First-principles data

- amorphous In-Zn oxide (In:Zn = 1:5), Zn atom (bonded to 4 O at 1.95 to 2.07 Å), defect-free, quenched sample 5: r2SCAN (remark: such values missed their lab check; a learned potential made the glass) quadrupole coupling C_Q of ⁶⁷Zn 25.6 MHz, field-gradient asymmetry η 0.53
- amorphous oxide with a metal composition of In:Ga:Zn = 2:3:1, O atom (bonded to 2 Ga and 1 Zn; 3.00 Å from the defect) at an O vacancy (charge 0; the missing O was bonded to 2 In, 1 Ga and 1 Zn; nearest metals Zn at 1.4 Å, In at 1.8 Å, In at 2.3 Å, Ga at 2.7 Å and Ga at 3.8 Å): r2SCAN (remark: such values missed their lab check; a learned potential made the glass) quadrupole coupling C_Q of ¹⁷O 6.45 MHz, field-gradient asymmetry η 0.61
- surface reaction H2(a) → 2 H(a) on rhodium (111) precovered with 1.9 hfac per square nanometre, 1.57 nm² cell, hfac: hexafluoroacetylacetonate: RPBE//rev-vdW-DF2 (remark: the clean surface's cell may differ in width) energy of the transition state less that on the clean surface, both relative to the gas 0.21 eV
- Mo(110)–monoclinic HfO2(010)–Mo(110) junction with O added at an areal density of 5.6 nm⁻², added N atom (bonded to 2 Mo at 1.90 to 2.54 Å and 2 Hf at 2.09 to 2.16 Å; 1.7 Å into the monoclinic HfO2(010) from the electrode's outer plane) at N on O's site (1.7 Å into the monoclinic HfO2(010) from the electrode's outer plane) in a stack: r2SCAN ΔSCF (remark: atoms' shifts narrowly missed their lab check; one small model of the interface; the oxide's binding energies are probably too high) core-level N 1s binding energy (from the Fermi level, calibrated to one measured line) 395.92 eV
- F-covered monoclinic HfO2(-111), 18.3 F atoms/nm², reaction Hf* + 4 F* + 4 SiCl4(g) → Hf vacancy + HfCl4(g) + 4 SiFCl3(g) at a top Hf atom (originally bonded to 6 F; already out on the surface, 6.3 Å from its lattice site), restructured surface, 1.31 nm² supercell: RPBE//r2SCAN+rVV10 (remark: r2SCAN+rVV10 missed its lab check on which materials etch; the surface has many rebuilt forms, and lower ones may exist; the surface is metastable, as it has a lower form) overall reaction energy per atom removed -0.05 eV
- 3C-SiC in F-43m, Na_{C}, spin-1/2 defect with net charge +2, Na in an off-center position: PBEsol (remark: its small supercell probably lowers the symmetry; from a small supercell, whose images affect the defect strongly; rough, as an atom is too loosely held to be harmonic) stretching force constant between Na and Si (the 2 nearest Si among the neighbors of Na and of its starting site) 8.1 eV/Å², stretching force constant between Na and Si (the 3rd to 4th nearest Si among the neighbors of Na and of its starting site) 4.0 eV/Å²
- surface obtained by adding 13.5 F atoms per nm² to pristine Si(100) with tilted dimers in p(2×2) order, one impact of a neutral 50 eV Ar atom, normal incidence, aimed at a point 0.1 Å from the middle of the widest gap between the top atoms, trajectory passing 1.44 Å from F 0.5 Å below the top and 0.89 Å from Si 3.5 Å below the top, slab at 0 K, depth measured down from the host's highest atom, negative above it: r2SCAN molecular dynamics (remark: the slab is thin for this impact; one trajectory, not a mean) depth of the projectile (at 26.8 fs) 0.88 Å, depth of the projectile (at 31.4 fs) 1.51 Å, depth of the projectile (at 39 fs) 2.35 Å, depth of the projectile (at 95.3 fs) 3.22 Å, depth of the projectile (at 221.3 fs) 4.34 Å, depth of the projectile (at 347.3 fs) 4.16 Å
- β-Si3N4(0001) with 6.0 NH2 and 6.0 NH per nm², reaction N-SiH(NH2)2* + NH3 → N-Si(NH2)3* + H2 (co-reactant's ligand exchange; following N-H* + SiH2Cl2 → N-SiH2Cl* + HCl and then N-SiH2Cl* + NH3 → N-SiH2(NH2)* + HCl and then N-SiH2(NH2)* + NH3 → N-SiH(NH2)2* + H2; the grafted Si is bonded to one NH of the surface), 1.50 nm² cell: HSE06-D3(BJ)//r2SCAN+rVV10 lowest unoccupied level of the slab (after the step, with any gaseous product gone, relative to vacuum) -0.91 eV
- α-Al2O3 in R-3c, vanadium (V, which isn't a vacancy) on Al's site, net spin 1 μB at charge +1 and 2 μB at charge 0: DD-r2SCAN (remark: such values missed their lab check) vertical emission energy if radiative (electron capture at charge +1) 5.54 eV, vertical photoionization energy (electron release from charge 0) 8.19 eV, vertical emission energy if radiative (hole capture at charge 0) 1.96 eV, vertical photoionization energy (hole release from charge +1) 4.61 eV
- H2(ads) → 2 H(ads) on Cp-covered Ir(111) (1.2 Cp nm⁻²), 1.61 nm² surface supercell: optB88-vdW//rev-vdW-DF2 (remark: the same calculation in rev-vdW-DF2 missed its lab check on clean surfaces' barriers; the saddle is mainly another motion than the bond's breaking) activation barrier from the adsorbed reactant 0.19 eV, reverse activation barrier from the separately adsorbed products 0.98 eV, energy of the transition state relative to the gas-phase reactant 0.08 eV
- amorphous In-Ga-Zn oxide (In:Ga:Zn = 2:1:3), Ga atom (neighbours O at 1.82, 1.82, 1.87 and 1.91 Å; nearest metal Ga at 2.89 Å; 2.25 Å from the defect) at interstitial H (charge +1; as a hydroxyl; nearest metals Ga at 2.2 Å, Zn at 2.4 Å, Zn at 2.6 Å, Ga at 2.9 Å and In at 2.9 Å): r2SCAN (remark: such values missed their lab check; a learned potential made the glass) quadrupole coupling C_Q of ⁷¹Ga -20.2 MHz, field-gradient asymmetry η 0.26
- interstitial O near the interface of amorphous ZrO2 on amorphous SiO2, 0.6 Å into the amorphous ZrO2 from interface 1, bonded to 2 O at charge +2, bonded to 2 Si + 1 Zr at charge -2: HISS (remark: one site in one model; the defect moves or rebonds away from this site; its depth differs with its charge; the same calculation in HSE06 missed its lab check) effective correlation energy U (charge +1) 1.71 eV
- a-InGaO (In:Ga = 1:5), O atom (bonded to 1 In and 2 Ga; 3.73 Å from the defect) at interstitial H (charge -1; as a hydroxyl; nearest metals Ga at 2.3 Å, Ga at 2.7 Å, Ga at 2.7 Å, Ga at 2.7 Å and In at 2.8 Å): HSE06 on r2SCAN geometries (remark: such values missed their lab check; a learned potential made the glass; metals trap two of the electrons, and in HSE06 such forms are almost never as stable as charge +1; includes a lasting rearrangement of the glass; the sign means little, as η is near 1) quadrupole coupling C_Q of ¹⁷O -4.68 MHz
- single NO molecule on freestanding graphene with a pore formed by removing one six-carbon ring and capping each of the 6 edge atoms with one H: r2SCAN+rVV10 (remark: r2SCAN+rVV10 missed its lab check on the few such cases measured; bonds of the sheet break open; the molecule pulls one of the sheet's atoms from its place; one such state, which may not be the lowest) energy relative to the free gas (chemisorbed) 0.216 eV
- amorphous In-Ga oxide (In:Ga = 2:1), O atom (bonded to 2 In and 1 Ga; to 3 In and 1 Ga without the defect; 3.57 Å from the defect) at an O vacancy (charge +2; the missing O was bonded to 2 In and 1 Ga; nearest metals Ga at 2.0 Å, In at 2.3 Å, In at 2.6 Å, Ga at 2.9 Å and Ga at 3.7 Å): r2SCAN (remark: such values missed their lab check; a learned potential made the glass) quadrupole coupling C_Q of ¹⁷O 4.37 MHz, field-gradient asymmetry η 0.62
- gas-phase protolysis Hf(N(CH3)2)3Cp + HI → Hf(N(CH3)2)2CpI + HN(CH3)2: PW6B95-D3(BJ)//ωB97X-D3(BJ) (remark: the same calculation in ωB97M-V missed its lab check on transition metals' reaction enthalpies) reaction enthalpy at 298 K -114.4 kJ/mol